Calculated properties

We ran r²SCAN+rVV10 on Cu(110) + 5.6 S/nm² (adsorbed on the bare surface) (A = 0.72 nm² per surface cell) and found that its mean Bader charge (added S bonded to 5 Cu) is -0.72 e and its mean S-Cu bond length (added S bonded to 5 Cu) is 2.381 Å.

We ran DD-r²SCAN on Ca on Al's site in wurtzite AlN in P63mc (in its lowest form at each charge) (remark: not checked against measurements) and found that its relaxation volume (charge -1, Fermi level at the valence band top) is 12.7 Å³, its relaxation volume (charge -1, Fermi level at the conduction band bottom) is 5.7 Å³, its slope of the formation energy with tensile biaxial strain in the (001) plane (charge -1, Fermi level at the valence band top) is -413 meV/% and its slope of the formation energy with tensile strain under uniaxial stress along [100] (charge -1, Fermi level at the valence band top) is -147 meV/%.

We ran PBEsol on r²SCAN+rVV10 geometries on (Lu, H) co-doped rutile TiO2 (1 Ti-site Lu and 1 interstitial H in 8 f.u.) (most stable ordering identified (P1), optimized at zero stress, undistorted rutile axes labeled so that a ≤ b) (remark: not checked against measurements) and found that its mean Born effective charge of O along a is -2.80 e, its mean Born effective charge of O along b is -2.85 e, its mean Born effective charge of O along c is -3.30 e, its mean Born effective charge of H along a is 0.84 e, its mean Born effective charge of H along b is 0.47 e and its mean Born effective charge of H along c is 0.37 e.

When the first transition state in the aqueous cleavage of the Ge-S bond of Ge(OH)3-SGeH3 (a cluster model of sulfur-passivated germanium) by HF2⁻ (3 further explicit waters, etchant at 1 mol/L, associative path; at this point: Ge-F forms) is calculated with B3LYP-D4/C-PCM, the Ge-S distance (bond to the leaving group) is 2.224 Å, the magnitude of the imaginary frequency is 90 cm-1, the Ge-F distance (forming bond) is 2.461 Å and the angle between the forming bond and the bond to the leaving group is 83 degrees.

We ran optB88-vdW//rev-vdW-DF2 on CHCCCHCHC(ads) on Rh(211) (remark: the same calculation in rev-vdW-DF2 missed its lab check) and found that its formation energy (against CH4(g) and H2(g)) is 6.07 eV.

When Al substituting for Ni at the (011) twin boundary in MnP-type NiSi (one solute atom per 0.66 nm²) is calculated with DFT-PBEsol (remark: not checked against measurements), the segregation energy from a substitutional site in bulk NiSi (negative if bound) (most stable site) is -0.67 eV.

We ran HISS on the point defect As_Hf in m-hafnium oxide (total magnetic moment 1 μB for q = 0 and 0 μB for q = -1) (remark: one charge is never the lowest (negative U); such values missed their lab check) and found that its vertical emission energy if radiative (electron capture at charge 0) is 2.83 eV and its vertical photoionization energy (electron release from charge -1) is 5.35 eV.

We ran DFT (r2SCAN) on interstitial B in Al in Fm-3m (most stable site, B next to 6 Al, B taken from α-rhombohedral B) (remark: this method missed its lab check on heats of solution) and found that its solution energy (without zero-point energy) is 1.53 eV.

When a sliding vdW heterobilayer (top layer SnSe2, bottom layer HfSe2, 0° twist, initial stacking AbC AbC, final stacking AbC BcA) (stacking listed bottom to top, anions in uppercase, layers strained to a common in-plane lattice constant) is calculated with DFT (LDA) (remark: not checked against measurements; the LDA lacks long-range dispersion), the interlayer binding energy (in AbC AbC stacking) is 13.05 meV/Å².

When structurally amorphous PdAl (from a melt-quench simulation) is calculated with r²SCAN on PBEsol geometries (remark: a learned potential made the glass), the rough share of the projected density of states at the Fermi level (on Pd) is 83 % and the rough share of the projected density of states at the Fermi level (on Al) is 17 %.

When the aqueous equilibrium [Hg(H2O)6]²⁺ + C2H4NO2⁻ ⇌ [Hg(C2H5NO2)(OH)(H2O)]⁺ + 4 H2O (ligand, in any protonation state: glycinate) is calculated with PBE0-D3(BJ)/SMD//B3LYP-D4 with 12 explicit outer waters (remark: the same calculation in ωB97M-V/SMD missed its lab check; the method's mean absolute error on like measurements is 2.2 log units), the log10 of the binding constant at 25 °C is 11.7.

We ran DFT-PBEsol on rutile-structured TiO2 with 2 gallium substituted for titanium and 1 missing oxygen atom per 8 formula units (most stable ordering identified (P1), optimized at zero stress, undistorted rutile axes labeled so that a ≤ b) (remark: not checked against measurements) and found that its lattice constant a is 4.593 Å, its lattice constant b is 4.596 Å, its lattice constant c is 2.968 Å, its volume per formula unit is 31.32 Å³ and its largest deviation of a cell angle from 90° is 1.9 degrees.

We ran r²SCAN-D4//ωB97X-D3(BJ) on the gas-phase dissociative electron attachment e⁻ + AuCl(PH3) → Au(PH3)⁻ + Cl (remark: not checked against measurements) and found that its thermochemical threshold energy at 0 K is 3.07 eV.

When the reaction CoCp(CO)2 → Co(C5H5)(CO)* + CO* (CoCp(CO)2 = dicarbonyl(cyclopentadienyl)cobalt) at a full inhibitor layer of (dimethylamino)trimethylsilane (bound by SiMe3(NMe2) → SiC5H14N* + ½ H2; 1.9 per nm²), less one molecule per cell, on clean (0001) surface of ruthenium (slab cell with a surface area of 1.57 nm²) is calculated with rev-vdW-DF2//r²SCAN+rVV10 (remark: not checked against measurements; its electronic state is in doubt), the reaction energy (from the separated reactants to the adsorbed products) is -3.03 eV.

When vacancy-mediated migration of Cu in ditungsten carbide in P-31m (substitutional on the W site, paired with V_W) is calculated with HSE06 on r²SCAN geometries (remark: not checked against measurements; a hybrid on so coarse a k-mesh is unreliable in a metal; activation energies built on it missed their lab check), the migration barrier (along [001]) is 2.95 eV.

We ran LAK + Landauer transport on interstitial O at the L1_2 Al3Sc Σ5 (210)[001] symmetric tilt grain boundary (with 2.68 solute atoms per square nanometre) (remark: the same calculation in r2SCAN missed its lab check on pure metals' clean boundaries; may not be converged) and found that its specific resistance added to the clean boundary's is 0.62 fΩ m², its specific resistance is 2.18 fΩ m², its mean electron reflection probability is 55.6 % and its Landauer conductance per area is 0.2548 ×10¹⁵ S/m².

When the point defect In_Ge in alpha-germanium telluride in R3m is calculated with r²SCAN+rVV10 with HSE06 band edges (remark: spin-orbit coupling matters here, and is left out; this method missed its lab check), the transition level above valence band (0/-1) is 0.09 eV and the transition level below conduction band (0/-1) is 0.63 eV.

When the band of the N-C stretch of CH3 bonded to N (mixed with the skeletal bend at Hf bonded to Ge and three N; N-C stretch of CH2 bonded to C and N; the higher in wavenumber of 2 such; one mode per cell) at the reacting site after the step Ge-H* + Hf(NEtMe)4 → Ge-Hf(NEtMe)3* + HNEtMe on Ge(100)-(2×1):H with one H bonded to each Ge of every dimer (A_cell = 1.3 nm²) is calculated with DFT-PBEsol (remark: not checked against measurements; the product may have lower forms), the infrared intensity (per cell, field normal to the surface) is 1.2 km/mol.

When *SiCl3F → *SiCl3 + *F on NiSi2(111) (Si-terminated) is calculated with RPBE//rev-vdW-DF2 (remark: only an estimate, as no saddle converged; the reactant is unbound in this method, so this means little), the activation barrier from the adsorbed reactant is 0.98 eV.

We ran ωB97X-D3(BJ) on gaseous AlCl2(NH2)⁺ (doublet, cation of: amidodichloroaluminium) and found that its Al-Cl distance (center to ligand) is 2.025 Å, its Al-N distance is 1.959 Å, its Cl-Al-Cl angle is 141 degrees and its Cl-Al-N angle is 109 degrees.

When gaseous ScFCl2 (name: dichlorofluoroscandium) is calculated with binary-encounter-Bethe (BEB) theory on Hartree-Fock orbitals with an ωB97M-V threshold (remark: not checked against measurements; Hartree-Fock's electronic state may differ from DFT's), the peak total electron-impact ionization cross section is 9.91 Å² and the electron energy at the peak of the ionization cross section is 78 eV.

We ran ωB97X-D3(BJ) on gaseous PtO3⁺ (doublet, cation of: platinum trioxide) and found that its shortest Pt-O distance (center to ligand) is 1.711 Å, its longest Pt-O distance (center to ligand) is 1.735 Å, its smallest O-Pt-O angle is 113 degrees and its largest O-Pt-O angle is 124 degrees.

When B on Ga's site next to F on N's site in wurtzite GaN in P63mc (in its lowest form at each charge) is calculated with DFT (r2SCAN) (remark: not checked against measurements), the lowest principal value of the elastic dipole (positive if it expands the crystal) (charge 0) is -19.6 eV, the middle principal value of the elastic dipole (positive if it expands the crystal) (charge 0) is -19.6 eV and the highest principal value of the elastic dipole (positive if it expands the crystal) (charge 0) is 12.7 eV.

We ran transition-state theory on r²SCAN+rVV10 on HfCl4 adsorbed on a-TiO2 (4.1 OH/nm²) (1.46 nm² periodic slab, gas held at 10 Pa) (remark: not checked against measurements; one patch of a glass that a learned potential made) and found that its log10 of the equilibrium fractional coverage by the intact molecule, ignoring reactions (250 °C) is 0.0.